The etch step *NiF + *F → NiF2(g) (the Ni is an adatom, and takes F from the terrace) on NiAl(110) with 1.1 fluorine atoms per square nanometre on the terrace (0.92 nm² cell) was studied in RPBE//r²SCAN+rVV10 (remark: not checked against measurements; the saddle may be that of another motion), where its Ea equals 0.14 eV and its reverse reaction barrier with the products still adsorbed equals 0.02 eV.
Within ωB97M-V//PBE0-D3(BJ), the gas-phase reaction AsH2(SMe) → AsH + MeSH (remark: not checked against measurements) is found to have a reaction enthalpy at 298 K of 166.3 kJ/mol, a Gibbs free energy of reaction at 298 K and 1 bar of 122 kJ/mol, a Gibbs free energy of reaction at 500 K and 1 bar of 92 kJ/mol and a Gibbs free energy of reaction at 700 K and 1 bar of 63 kJ/mol.
the gas-phase dissociative ionization e⁻ + Ru(OMe) → Ru⁺ + OCH3 + 2 e⁻ was studied in CCSD(T)//ωB97X-D3(BJ) (remark: not checked against measurements; an atom's spin-orbit lowering may be too small), where its thermochemical threshold at 0 K equals 10.01 eV.
Interstitial zinc in wurtzite AlN (space group P6_3mc) (charge +2, no free-carrier scattering, averaged over directions) was studied in r²SCAN + T-matrix and Boltzmann transport (remark: this method missed its lab check on dopants that give free carriers; the defect's scattering is probably a little low), where its defect concentration for a 10% reduction in lattice thermal conductivity at 300 K equals 2.8e+18 cm⁻³ and its defect concentration for a 50% reduction in lattice thermal conductivity at 300 K equals 4.4e+19 cm⁻³.
Interstitial hydrogen in low quartz (SiO2) (in the lowest form on its migration path) was studied in GGA-PBEsol (remark: a rival form or path lies close; not checked against measurements), where its minimum eigenvalue of the elastic dipole tensor P(q = -1), electron chemical potential at the VBM (positive for a defect that expands the host) equals -3.4 eV, its elastic dipole P_mid (intermediate eigenvalue, positive for outward expansion of the crystal), charge -1, EF = VBM equals 5.9 eV and its largest principal value of the elastic dipole tensor in charge state -1 with the Fermi level at the VBM (positive for lattice expansion) equals 7.6 eV.
Cu_3 cluster on the clean W-terminated WC(0001) surface (unreacted with the surface) was studied in GGA-PBEsol (remark: the same calculation in r2SCAN+rVV10 missed its lab check; the heaped form may be barely stable, or a saddle), where its energy of the heaped or upright form less the flat-lying form equals 1.70 eV.
clean monoclinic HfO2(-111) substrate after Cl2 adsorption (coverage 0.76 per nm², intact) was studied in rev-vdW-DF2//r²SCAN+rVV10 (remark: not checked against measurements; at best metastable, as a reacted form is lower in r2SCAN+rVV10), where its ΔE_ads (negative means binding) equals -0.66 eV.
a 3-layer MoSe2 slab with the stacking sequence AbA-BaB-AbA (sites lettered from the bottom, anions in capitals) was studied in r²SCAN+rVV10 (remark: not checked against measurements), where its site-averaged electrostatic potential difference φ_2 − φ_1 (layers indexed bottom to top) equals 7.2 mV, its sheet density of electrons donated by layer 1 to layer 2 above equals -0.09 ×10¹² cm⁻², its site-averaged electrostatic potential difference φ_3 − φ_2 (layers indexed bottom to top) equals -7.2 mV and its sheet density of electrons donated by layer 2 to layer 3 above equals 0.09 ×10¹² cm⁻².
Within a collision-limit estimate on CCSD(T)//PBE0-D3(BJ), the gas-phase reaction V(NtBu)Me3 → V(NtBu)Me2 + Me (remark: not checked against measurements) is found to have an upper-bound log10 k(p→∞) at 200 °C, with k in s⁻¹ of -9.4, an upper-bound log10 k(p→∞) at 300 °C, with k in s⁻¹ of -4.5 and an upper-bound log10 k(p→∞) at 400 °C, with k in s⁻¹ of -1.1.
Within r²SCAN-D4/SMD//B3LYP-D4 with no outer waters, the aqueous conversion of [Fe(CH3N5)2(OH)2(H2O)2]⁺ (distorted octahedral, sextet, ligand bound by 2 ring N, protonated at ring N ×2) to [Fe(CH3N5)2(OH)2(H2O)]⁺ (trigonal bipyramidal, sextet, ligand bound by 2 ring N, protonated at ring N ×2) (balanced by liquid water; ligand, in any protonation state: 5-aminotetrazolate) (remark: not checked against measurements) is found to have a ΔG°(25 °C) of 6.6 kJ/mol.
Interstitial hydrogen in β-Si3N4 (charge -1) was studied in HSE (remark: its small supercell probably lowers the symmetry), where its separation between hydrogen and its 6th closest neighboring nitrogen atom equals 2.29 Å and its H–N stretching force constant for the 6th nearest N atom equals 1.2 eV/Å².
A nitrogen substitutional paired with interstitial hydrogen in Si-I (in its lowest form at each charge) was studied in HSE, where its change in defect formation energy at -1.5% volumetric strain under hydrostatic deformation, charge state 0 equals -131 meV, its change in defect formation energy at +1.5% volumetric strain under hydrostatic deformation, charge state 0 equals 124 meV, its formation energy relative to the unstrained crystal at -2% biaxial strain in the (001) plane, most stable orientation, defect charge 0 equals -251 meV, its formation energy relative to the unstrained crystal at +2% biaxial strain in the (001) plane, most stable orientation, defect charge 0 equals 182 meV, its change in defect formation energy at -1% strain under uniaxial stress along [110] for charge state 0, most favorable orientation equals -137 meV and its change in defect formation energy at +1% strain under uniaxial stress along [110] for charge state 0, most favorable orientation equals -40 meV.
the gas-phase dissociative ionization e⁻ + AlCl2(NMe2) → AlCl2⁺ + NMe2 + 2 e⁻ was studied in B2GP-PLYP-D3(BJ)//ωB97X-D3(BJ) (remark: not checked against measurements), where its thermochemical threshold at 0 K equals 11.83 eV.
Within transition-state theory on ωB97M(2)//PBE0-D3(BJ), the gas-phase reaction Si(OiPr)4 + H2O → Si(OH)(OiPr)3 + iPrOH (remark: not checked against measurements; the barrier from the reactants' complex may be much higher) is found to have a log10 of the reaction frequency per molecule (s⁻¹) in 100 Pa of co-reactant at 200 °C of -9.2, a log10 of the reaction frequency per molecule (s⁻¹) in 100 Pa of co-reactant at 300 °C of -7.3 and a log10 of the reaction frequency per molecule (s⁻¹) in 100 Pa of co-reactant at 400 °C of -5.9.
Cl on O's site in amorphous InGaZnO4 (cooled at 3 K/ps) was studied in HISS (remark: a learned potential made the glass; not checked against measurements; some of its traps are shallow in r2SCAN, and may ionise in a larger cell), where its site-to-site standard deviation of the +1/-1 thermodynamic transition level equals 0.12 eV.
EtCOOH adsorbed on bare Rh(111) (coverage 1.01 per nm², intact) was studied in rev-vdW-DF2, where its shortest interfacial O-Rh bond, adsorbate O to substrate Rh equals 2.12 Å.